Computed values

With r²SCAN+rVV10 with the gap of HSE06, with independent particles, we obtain for HgZn2S3 (Fdd2) a highest principal long-wave refractive index of 2.47 and an energy of the single oscillator that stands for its dispersion of 5.5 eV.
With r2SCAN meta-GGA, we obtain for Er$_3$Pt (Pnma) an energy of formation of -0.81 eV/atom.
Calculations on SnC$_2$O$_6$ (Pa-3) (temperature: 300, mass of: Sn, mass: 47.9) with Boltzmann equation in PET-MAD, on a structure that the potential relaxed and DFT didn't, with Sn's mass set to 47.9 yield a mean lattice thermal conductivity at 300 K by the Boltzmann equation in a learned potential, with one element's mass changed of 2.12 W/(m K), a lattice thermal conductivity in its best direction at 300 K by the Boltzmann equation in a learned potential, with one element's mass changed of 2.12 W/(m K), a lattice thermal conductivity in its worst direction at 300 K by the Boltzmann equation in a learned potential, with one element's mass changed of 2.12 W/(m K), a ratio of the best direction's lattice thermal conductivity to the worst's at 300 K by the Boltzmann equation in a learned potential, with one element's mass changed of 1.00, a mean lattice thermal conductivity with one isotope of each element at 300 K by the Boltzmann equation in a learned potential, with one element's mass changed of 2.13 W/(m K) and a mean width of the phonons, as a share of their frequency, at 300 K by the Boltzmann equation in a learned potential, with one element's mass changed of 3.90 %.
With r²SCAN+U, we obtain for Zn$_3$ScMo$_2$O$_8$ (P-1) a bulk modulus of 167 GPa.
Calculations on Cd$_5$OS$_4$ (I-4m2) with r²SCAN+rVV10 yield an energy of formation of -0.84 eV/atom.
Calculations on the MnFe$_2$Sn$_3$(221) surface (Cmmm) with r2SCAN meta-GGA yield a work function of 4.24 eV.
Calculations on Hg$_2$ZnS$_3$ (Cmc2$_1$) (temperature: 300, bands: hse06, carriers: electrons, doping: 18) with AMSET without the carriers' screening of phonons (r²SCAN's bands fitted to HSE06's, without spin-orbit coupling) yield a mobility of electrons at 300 K by AMSET of 310 cm²/(V s), a mobility of electrons at 300 K by AMSET along the second-best axis of 319 cm²/(V s), a share of polar phonons in the pure crystal's scattering of electrons at 300 K of 96 %, a rate at which polar phonons scatter electrons in the pure crystal at 300 K of 43.0 per ps, a mobility with 10¹⁸ electrons per cm³ at 300 K by AMSET of 245 cm²/(V s) and a conductivity with 10¹⁸ electrons per cm³ at 300 K by AMSET of 39 S/cm.
Calculations on Nb$_3$S$_2$ (Pnma) with r²SCAN+rVV10 yield an energy of formation of -0.88 eV/atom.
Calculations on TiSn$_7$O$_{16}$ (Immm) with Boltzmann equation in r²SCAN yield a ratio of the best direction's lattice thermal conductivity to the worst's at 300 K by the Boltzmann equation in r2SCAN of 1.14, a lattice thermal conductivity in its worst direction at 300 K by the Boltzmann equation in r2SCAN of 21.74 W/(m K), a mean width of the phonons, as a share of their frequency, at 300 K by the Boltzmann equation in r2SCAN of 1.00 % and a mean lattice thermal conductivity in r2SCAN at 300 K of 23.5 W/(m K).
With r2SCAN meta-GGA, we obtain for Ag$_3$HfTe$_4$ (P-43m) an energy of formation of -0.38 eV/atom.
Calculations on La$_3$RhSe$_2$ (C2/m) (spin-orbit: if heavy) with r2SCAN meta-GGA yield a logarithmic mean energy of the phonons that couple in r2SCAN, with any correction for spin-orbit coupling of 8.4 meV, a London penetration depth without defects in r2SCAN, with any correction for spin-orbit coupling of 116 nm, a coherence length without defects in r2SCAN, with any correction for spin-orbit coupling of 855 nm and a product of λ and the phonons' mean square energy in r2SCAN, with any correction for spin-orbit coupling of 47 meV².
Calculations on Zn$_3$In$_2$Te$_6$ (R3) with r2SCAN meta-GGA yield a density of 5.58 g/cm³, an energy above competing phases of 18 meV/atom and a cohesive energy of 2.58 eV/atom.
With DD-r²SCANH with spin-orbit coupling, we obtain for Cs$_3$Ta(O$_2$)$_4$ (I-42m) an excess of the least direct gap over the band gap by DD-r2SCANH of 0.11 eV.
Calculations on ScAlSi (P-62m) with r2SCAN meta-GGA yield a net moment of 0.00 μB/atom.
Calculations on Fe$_3$Si (I-42m) with r2SCAN meta-GGA yield a bulk modulus of 172 GPa.
With r2SCAN meta-GGA, we obtain for Pd(HF$_2$)F$_4$ (C2/c) a calculated band gap of 0.37 eV.
Experiment gives Bi5Cu4S10 (C2/m) a density of 6.39 g/cm³ (single crystal, X-ray density, X-ray diffraction). Calculations on Bi5Cu4S10 (C2/m) with GGA-PBEsol yield a density of 6.73 g/cm³, an energy above competing phases of 6 meV/atom and a states at Fermi level of 0.36 per eV per atom.
With r²SCAN+rVV10, we obtain for CuHg$_2$BS$_4$ (I-42m) a volume of 19.2 Å³/atom.
Calculations on the CaZn$_3$O$_4$(31-3) surface (Cm) with r2SCAN meta-GGA yield a surface energy of 0.83 J/m2.
With r2SCAN meta-GGA, we obtain for Na8BeAl4Si7O24Cl2 (P-4) a density of 2.32 g/cm³, an energy above competing phases of 9 meV/atom and a cohesive energy of 5.70 eV/atom.
Calculations on the Bi$_8$Se$_3$(01-15) surface (R-3m) with r²SCAN+rVV10 yield a surface energy of 0.49 J/m2.
Calculations on Sr$_6$CaZr(BO$_3$)$_6$ (R-3) with HSE06 hybrid DFT yield a calculated least direct gap of 6.06 eV, a density of 4.01 g/cm³ and an energy above competing phases of 2 meV/atom.
Calculations on FeCo$_4$Al (C2/m) with r²SCAN, for the best-conducting or the mean polarisation (remark: above a zero of ε1 at 5.99 eV that is too damped to count) yield an energy of the lowest plasmon for the best-conducting or the mean polarisation of 16.76 eV.
With r2SCAN meta-GGA, we obtain for SnTa2Se4 (Imm2) a bulk modulus of 49 GPa.
Calculations on ZrSnO$_4$ (Cmmm) with r²SCAN, of the electrons alone, at long wavelengths yield a refractive index of 2.078 and a birefringence of 0.148.
Calculations on Sc$_2$OSe$_2$ (Pnma) with r²SCAN, harmonic yield a lowest optical phonon at Γ (negative if imaginary) by r2SCAN of 36 cm⁻¹, a highest phonon at Γ without the LO shift by r2SCAN of 531 cm⁻¹, a lowest phonon among the waves that double the cell (negative if imaginary) by r2SCAN of 24 cm⁻¹, a most imaginary phonon (negative, or 0 if there is none) by r2SCAN of 0 cm⁻¹, a top of the phonon spectrum by r2SCAN of 549 cm⁻¹ and a mean phonon frequency by r2SCAN of 231 cm⁻¹.
Calculations on Bi$_3$AlS$_6$ (Cmc2$_1$) with phonons at Γ and the response to a field (r²SCAN+rVV10) yield a static permittivity, as AMSET was given it of 62.9 and a polar phonon's effective energy of 25 meV.
Calculations on La$_2$Sn$_2$O$_7$ pyrochlore (temperature: 300) with r2SCAN meta-GGA yield a lattice thermal conductivity in its best direction at 300 K by the Boltzmann equation in r2SCAN of 7.46 W/(m K), a mean lattice thermal conductivity with one isotope of each element at 300 K by the Boltzmann equation in r2SCAN of 7.48 W/(m K), a share of the heat-carrying phonons' scattering that is by four-phonon collisions at 300 K by the Boltzmann equation in r2SCAN of 5.1 %, a free path beyond which half of the heat is carried at 300 K by the Boltzmann equation in r2SCAN of 120.5 nm, a lattice thermal conductivity along a at 300 K by the Boltzmann equation in r2SCAN of 7.46 W/(m K) and a lattice thermal conductivity along b at 300 K by the Boltzmann equation in r2SCAN of 7.46 W/(m K).
Calculations on Cu$_2$Ti$_3$V(PO$_4$)$_6$ (P1) with r²SCANh (remark: the magnetic order is undecided) yield a largest atomic moment of 1.44 μB and a magnetisation of 0.03 T.
Calculations on anti-Th3P4-type Pr$_4$Bi$_3$ with r²SCAN+rVV10 (remark: 4f moments left out) yield a net moment of 0.34 μB/atom.
Calculations on Mg$_3$SeS$_2$ (Cc) with AMSET without the carriers' screening of phonons (r²SCAN's bands fitted to HSE06's, with spin-orbit coupling) yield a share of polar phonons in the pure crystal's scattering of holes at 600 K of 81 %, a ratio of the best axis's peak power factor with holes at 600 K by AMSET to the worst axis's at that doping of 2.1, a peak power factor with holes at 600 K by AMSET along the best axis of 5.0 μW/(cm K²), a conductivity with 10¹⁹ holes per cm³ at 600 K by AMSET of 2 S/cm and a mobility with 10¹⁹ holes per cm³ at 600 K by AMSET of 1 cm²/(V s).
With r²SCAN+rVV10, we obtain for the YPt$_7$Si$_2$(118) surface (I4/mmm) a surface energy of 2.08 J/m2.